compound, case, theory, remark, result
"atomic N adsorbed on Ge(110), with one H on each top Ge atom", coverage 0.74 per nm², r2SCAN+rVV10, "at best metastable, as a reacted form is lower in r2SCAN+rVV10; a bond of the surface opens", "Q_Bader(adsorbate), net -1.57 e; adsorption-induced change in vacuum level, ΔE_vac 0.01 eV; absolute Hirshfeld spin moment of the adsorbate 0.05 Bohr magnetons"
I* on Co/Si-terminated CoSi(100) with 4.3 PF₃* per nm², 1.17 nm² surface supercell, rev-vdW-DF2, -, adsorbate net charge from Bader charge analysis -0.22 e; ΔWF on adsorption -0.02 eV; highest harmonic wavenumber of the adsorbate 123 cm^-1
RhCl(PF₃)₂ on Rh(211) with 7.9 preadsorbed O atoms per nm², 1.78 nm² surface supercell, rev-vdW-DF2, "the surface itself rearranges; the layer rearranges into a higher form than its reference, and a lower one may exist; it may split as it lands", adsorbate net charge from Bader charge analysis -0.16 e; ΔWF on adsorption 0.19 eV; highest harmonic wavenumber of the adsorbate 858 cm^-1
Ru(Me-amd)2(CO)2 adsorbed on Ru(10-15) precovered with 10.6 B per nm², "1.69 nm² cell, Me-amd: N,N'-dimethylacetamidinate", rev-vdW-DF2, the surface itself rearranges; a bond is so stretched that an adsorbate may be little more than its pieces; the search may have missed a lower arrangement of the layer, adsorbate net charge from Bader charge analysis -0.63 e; ΔWF on adsorption -1.47 eV; highest harmonic wavenumber of the adsorbate 3048 cm^-1
SiH4 adsorbed on Si-terminated IrSi(011) (axes b < a < c) precovered with 2.5 CH2CHCH2 per nm², 1.57 nm² surface supercell, rev-vdW-DF2, -, adsorbate net charge from Bader charge analysis -0.01 e; ΔWF on adsorption 0.04 eV; highest harmonic wavenumber of the adsorbate 2173 cm^-1
RuO4 adsorbed on bare β-Si3N4(0001), "coverage 0.67 per nm², intact", r2SCAN+rVV10, "not fully relaxed; the surface is metastable, as it has a lower form", "Q_Bader(adsorbate), net -2.22 e; adsorption-induced change in vacuum level, ΔE_vac 0.14 eV; absolute Hirshfeld spin moment of the adsorbate 0.26 Bohr magnetons"
"hexafluorobutadiene adsorbed on W(110), with half a layer of O in threefold hollows (2×1)", "non-dissociative adsorption, θ = 0.88 nm⁻²", r2SCAN+rVV10, -, "Q_Bader(adsorbate), net -0.94 e; adsorbate-induced work-function shift, Δφ 0.36 eV"
SiHI2 adsorbed on Ru/Si-terminated CsCl-type RuSi(110) precovered with 2.1 tmm per nm², "0.97 nm² cell, tmm: trimethylenemethane", rev-vdW-DF2, -, adsorbate net charge from Bader charge analysis -0.07 e; ΔWF on adsorption 0.32 eV; highest harmonic wavenumber of the adsorbate 2117 cm^-1
SiICH3 adsorbed on Si-terminated ZrSi2(021) (axes c < a < b), -, rev-vdW-DF2, -, adsorbate net charge from Bader charge analysis -0.09 e; work function shift on adsorption at 1 adsorbate per 0.92 nm² -0.32 eV; highest harmonic wavenumber of the adsorbate 3028 cm^-1
SiCl2I adsorbed on Sc/Si-terminated ScSi(010) (axes c < a < b), -, rev-vdW-DF2, -, adsorbate net charge from Bader charge analysis -1.02 e; work function shift on adsorption at 1 adsorbate per 1.16 nm² 1.02 eV; highest harmonic wavenumber of the adsorbate 440 cm^-1
HCO adsorbed on Ir(111) precovered with 2.9 CH2CHCH2 per nm², 1.03 nm² cell, rev-vdW-DF2, -, adsorbate net charge from Bader charge analysis -0.35 e; ΔWF on adsorption 0.08 eV; highest harmonic wavenumber of the adsorbate 2840 cm^-1
Al(N(CH3)2)3 adsorbed on Al/Ni-terminated NiAl(110) precovered with 2.4 Me-amd per nm², "1.64 nm² cell, Me-amd: N,N'-dimethylacetamidinate", rev-vdW-DF2, -, adsorbate net charge from Bader charge analysis -0.38 e; ΔWF on adsorption 0.13 eV; highest harmonic wavenumber of the adsorbate 3041 cm^-1
"CF₂/α-Al₂O₃(0001), hydroxylated (terminal OH: 5.1 nm⁻², bridging OH: 5.1 nm⁻²)", "non-dissociative adsorption, θ = 0.73 nm⁻²", r2SCAN+rVV10, "at best metastable, as a reacted form is lower in r2SCAN+rVV10; a bond of the surface opens", "Q_Bader(adsorbate), net -0.25 e; adsorption-induced change in vacuum level, ΔE_vac 0.37 eV"
cyclo[C(CH)CCCHCH] on D0₂₃ ZrAl₃(110) with Al termination, -, rev-vdW-DF2, -, adsorbate net charge from Bader charge analysis -3.60 e; work function shift on adsorption at 1 adsorbate per 1.47 nm² -0.23 eV; highest harmonic wavenumber of the adsorbate 3112 cm^-1
CHCHCHC adsorbed on Al/Cu-terminated θ-CuAl₂ (101) slab, -, rev-vdW-DF2, -, adsorbate net charge from Bader charge analysis -2.56 e; work function shift on adsorption at 1 adsorbate per 1.41 nm² -0.19 eV; highest harmonic wavenumber of the adsorbate 3051 cm^-1
PH₃ on fluorinated wurtzite ZnO(0001) (5.6 bridging F/nm²), "non-dissociative adsorption, θ = 0.92 nm⁻²", r2SCAN+rVV10, the slab has an unscreened polarization field; a bond of the surface opens, "Q_Bader(adsorbate), net 0.21 e; adsorption-induced change in vacuum level, ΔE_vac -0.67 eV"